## Sc-doped InGaZnO4 (R3m, 6.25% of In sites, 7.7×10²⁰ cm⁻³), crystalline, Ga and Zn in distinct layers, ordered neutral dopants, lattice constants fixed at pristine r2SCAN values, SOC neglected
DFT (r2SCAN) results
remark: not checked against measurements
average energy of the resonant Sc d level in the conduction band (VBM = 0): 4.99 eV
offset from the valence band maximum to the low-energy edge of the scandium d resonance in the conduction band: 4.80 eV
Sc d-level top in the CB (relative to VBM): 5.19 eV
proportion of states occupied in the conduction-band Sc d level: 0.0 %
degree of localisation on Sc of the Sc d level in the conduction band: 59 %